Simulation summary

Calculations on InGaTe (P3m1) (-1% uniaxial strain along [0001]) with HISS+SOC yield a computed band gap of 0.00 eV.

Calculations on Sn3MoS6Se2 (P3m1) with rVV10 yield a computed band gap of 0.00 eV.

Calculations on Hf2ZrS4Te2 (#156) (external pressure of 2 GPa) with rVV10 yield a computed band gap of 0.00 eV.

Calculations on TaW (#65) with DFT-LDA yield a computed band gap of 0.00 eV.

Calculations on ScAuGe (F-43m) (-1.6% uniaxial strain along [111]) with r2SCANh yield a computed band gap of 0.59 eV.

With AM05, we obtain for GaBNP (P3m1) (at 4 GPa) a computed band gap of 0.54 eV.

With GFN1-xTB (tight binding), we obtain for pyrite-type SiN2 (under uniaxial strain of +1% in the [110] direction) a computed band gap of 6.93 eV.

With HISS+SOC, we obtain for Cs2Li3At5 (#12) (+3.6% biaxial strain in (100), no Poisson relaxation) a computed band gap of 3.06 eV.

Calculations on Li2TlSbO4 (#121) with HISS+SOC yield a computed band gap of 3.28 eV.

Calculations on CsSbI6 (R-3m) with rSCAN yield a computed band gap of 0.00 eV.

Calculations on YAlO3 (R-3) with TM yield a computed band gap of 4.60 eV.

With HISS, we obtain for KLi2F3 (#71) ((010) in-plane biaxial strain of -1.6%) a computed band gap of 10.80 eV.